[r²SCAN] orthorhombic ZnInAsSe in Pca2_1: net moment = 0.00 μB/atom